DFT results

| formula | case | functional | remark | shift of the vacuum level by the adsorbate (relative to the adsorbate-free surface) [eV] |
|---|---|---|---|---|
| (101) surface of α-cristobalite SiO2 with a single-silanol density of 4.9 nm⁻² | adsorbed product of the step O-WCl4* + H2O → O-WCl3(OH)* + HCl (earlier: WCl5 binds at O-H and loses Cl as HCl), coverage 0.61 × 10¹⁴ cm⁻² | r²SCAN on r²SCAN+rVV10 geometries | the product may have lower forms | 0.21 |
| amorphous Al2O3 with 7.2 OH per nm² | intact adsorbed butanal, coverage 0.90 per nm² | r²SCAN on r²SCAN+rVV10 geometries | one small patch, and a learned potential made the glass; the surface is metastable, as it has a lower form | -0.87 |
| bare, unpassivated (-111) surface of the monoclinic polymorph of HfO2 | adsorbed product of the step MoF6 → MoF5* + F*, coverage 0.76 × 10¹⁴ cm⁻² | r²SCAN on r²SCAN+rVV10 geometries | the product may have lower forms | 0.76 |